Simulation summary

Formula	Space group	Case	Method	Remark	Result
reaction AlH3(N(CH3)3)* → AlH2(N(CH3)3)* + H* on Mo(110) precovered with 2.9 (CH3)3CN per nm²	-	1.75 nm² surface supercell	rev-vdW-DF2	this method missed its lab check on clean surfaces' barriers	TS energy vs. gas-phase reactant -2.47 eV
amorphous indium-zinc oxide (2:1 In:Zn)	-	O atom (bonded to 3 In and 1 Zn; 2.70 Å from the defect) at interstitial H (charge -1; as H on metal; nearest metals Zn at 1.7 Å, In at 1.9 Å, In at 2.7 Å, In at 3.1 Å and In at 3.2 Å)	HSE06 on r²SCAN geometries	such values missed their lab check; a learned potential made the glass; usually not the lowest form at this charge	¹⁷O C_Q 3.92 MHz
amorphous SiO2 with a surface OH density of 4.1 nm⁻²	-	band of the antisymmetric deformation of CH3 bonded to O (6 modes per cell) at the reacting site before the step O-H* + O-Hf(OMe)3* → (O)2Hf(OMe)2* + MeOH (earlier: Hf(OMe)4 monomer binds at O-H and loses OMe as MeOH), 1.5 nm² supercell	r²SCAN+rVV10	such values missed their lab check in r2SCAN+rVV10; one small patch, and a learned potential made the glass	intensity-weighted band centre (harmonic) 1488 cm^-1; harmonic frequency with H replaced by D 1072 cm^-1
product complex of the gas-phase protolysis Ta((CH3)3CN)(N(CH3)2)3 + HI → Ta((CH3)3CN)(N(CH3)2)2I + HN(CH3)2	-	singlet state	r²SCAN-D4//ωB97X-D3(BJ)	not checked against measurements	H_rel (298 K, separated reactants as zero) -144.8 kJ mol⁻¹
isolated Ag adatom on Cu(110) under 1.5% biaxial compressive strain	-	-	transition-state theory on PBEsol with r²SCAN+rVV10's prefactor	not checked against measurements	rate constant k_hop(25 °C) per path, easiest direction 1.3e+07 s⁻¹; rate constant k_hop(100 °C) per path, easiest direction 1.4e+08 s⁻¹; rate constant k_hop(250 °C) per path, easiest direction 2.1e+09 s⁻¹; rate constant k_hop(400 °C) per path, easiest direction 9.3e+09 s⁻¹
α-Al2O3	-	W(i) center, total spin moment of 0 μB in the +6 charge state and 1 μB in the +5 charge state, with a metastable structure in the +5 charge state	r²SCAN	the same atoms are lower as another defect; one charge is never the lowest (negative U); an unsure charge correction; one charge would lose its carrier to a band; such energies were too low in their lab check	vertical photoluminescence energy for electron capture at charge +6 6.49 eV; vertical excitation energy from the VBM to the defect level, initial charge state +6 0.66 eV
monoclinic ZrO2	P21/c	Sr on Zr's site, net spin 0 μB at charge 0 and 1 μB at charge -1, in a metastable form at charge 0	HISS + one-dimensional multiphonon theory with HSE06 coupling	one charge is never the lowest (negative U); the carrier changes its orbital on the way; the host also self-traps holes; other routes probably dominate; such values missed their lab check badly, and real capture can be far faster	direct MPE hole capture cross section at room temperature (initial charge -1) 1.9e-17 cm²
a shorted capacitor of wurtzite AlN (0001) between Ru(0001) electrodes	-	8 cation planes thick, hcp Ru strained to fit the film, abrupt single-domain model, with 1/3 H added for each outermost cation at its top interface, polarized away from the top interface, planes counted from the interface that the polarization points away from	r²SCAN+rVV10	not checked against measurements	polar cation–anion off-centring along the film normal in cation layer 1 0.56 Å; polar cation–anion off-centring along the film normal in cation layer 2 0.59 Å; polar cation–anion off-centring along the film normal in cation layer 3 0.59 Å; polar cation–anion off-centring along the film normal in cation layer 4 0.59 Å; polar cation–anion off-centring along the film normal in cation layer 5 0.59 Å; polar cation–anion off-centring along the film normal in cation layer 6 0.59 Å